Calculated properties

Crystal, Symmetry, System, Theory, Remark, Energy of formation [eV]
Hf3InN, Cmcm, "neutral Hf vacancy (14-fold site), 30-atom cell, from the pure elements", GGA-PBEsol, -, 2.82
Ga1 In6 N8 Sc1, "C2/m, No. 12", "neutral N vacancy (site 4 of 4), 32-atom cell, chemical potentials of the pure elements", BEEF-vdW, doubtful: it includes the strain energy of another functional's geometry, 1.12
Ta2NbMoB4, Amm2, "neutral He interstitial, 24-atom cell, from the pure elements", r²SCAN+SOC, doubtful: it includes the strain energy of another functional's geometry, 6.18
Cu1 Pt1 Sb1, "F-43m, No. 216", "neutral Pt vacancy, 24-atom cell, chemical potentials of the pure elements", r²SCAN+SOC, -, 1.27
Br2 I4 Pt1 Rb2, "I4/mmm, No. 139", "neutral interstitial Rb, 36-atom cell, chemical potentials of the pure elements", GGA-PBEsol, doubtful, -0.48
Bi2 Cl1 In1 Se4, "C2/m, No. 12", "neutral Se vacancy (next to 2 Bi and 1 In), 24-atom cell, chemical potentials of the pure elements", rVV10+SOC, doubtful: it includes the strain energy of another functional's geometry, 1.36
Ag2CuSnTe4, I-42m, "neutral Sn-on-Cu antisite, 32-atom cell, from the pure elements", GGA-PBEsol, -, 0.21
N1 Nb3 Si1, "Cmcm, No. 63", "neutral B in an interstitial position, 30-atom cell, chemical potentials of the pure elements", r²SCAN, -, 2.03